{"formula": "CoNi2CuSn4", "sg": "P3m1, trigonal", "case": "shear strain of +1.12% between the [0001] and [11-20] directions", "xc": "r²SCAN", "calculated energy band gap [eV]": 0.00}
{"formula": "VGa2", "sg": "P6222, hexagonal", "xc": "HSE12", "calculated energy band gap [eV]": 0.00}
{"formula": "Ti5NbC3", "sg": "P31m, trigonal", "xc": "HSE06", "calculated energy band gap [eV]": 0.00}
{"formula": "alpha-cristobalite germanium oxide", "case": "-1% [100] uniaxial strain", "experiment": "unstrained GeO2 (amorphous): optical gap = 5.6 eV (absorption edge, fused glass)", "xc": "HSE06", "calculated energy band gap [eV]": 5.56}
{"formula": "CoNi4Ag3", "sg": "Cmmm, orthorhombic", "xc": "LDA", "calculated energy band gap [eV]": 0.00}
{"formula": "GeF4", "sg": "C2/c", "case": "+1% biaxial strain in the (010) plane", "xc": "HSE06+D3", "calculated energy band gap [eV]": 8.32}
{"formula": "CrGaSe3", "sg": "P21/m", "case": "spins ferromagnetic", "xc": "CAM-B3LYP", "calculated energy band gap [eV]": 4.09}
{"formula": "As2OS2", "sg": "C2/m, monoclinic", "xc": "GW (G0W0@PBEsol)", "calculated energy band gap [eV]": 2.03}
{"formula": "gallium(II) bromide", "sg": "C2/m, monoclinic", "case": "at p = 6 GPa", "xc": "DD-PBE0", "calculated energy band gap [eV]": 3.74}
{"formula": "alpha-MoB2", "sg": "P6/mmm", "case": "+0.5% uniaxial strain along [1-100]", "experiment": "unstrained MoB2 (hexagonal, P6/mmm): band gap = 0 eV (metallic, no gap)", "xc": "HSE06", "calculated energy band gap [eV]": 0.00}
{"formula": "GeSiO4", "sg": "P-421m, tetragonal", "case": "(001) biaxial strain, ε = +1.6%", "xc": "GGA-PBEsol", "calculated energy band gap [eV]": 2.66}
{"formula": "HfTiSe4", "sg": "C2, monoclinic", "xc": "BEEF-vdW", "remark": "doubtful: the gap is so narrow that the bands may be crossed or inverted", "calculated energy band gap [eV]": 0.10}
{"formula": "BaZnHgGa2", "sg": "Imm2, orthorhombic", "xc": "HSE06", "calculated energy band gap [eV]": 0.00}
{"formula": "Y2SiCrO8", "sg": "I-4", "case": "at 2 GPa", "xc": "GGA-PBEsol", "calculated energy band gap [eV]": 0.90}
{"formula": "dicopper oxide", "sg": "Pn-3m, cubic", "case": "shear strain of +2.25% between the [110] and [001] directions", "experiment": "unstrained Cu2O (Pn-3m): band gap = 2.0 eV (bulk)", "xc": "PBEsol+D3", "calculated energy band gap [eV]": 0.45}
{"formula": "Sr2CaB6O12", "sg": "R-3, rhombohedral", "xc": "r²SCANh", "calculated energy band gap [eV]": 6.52}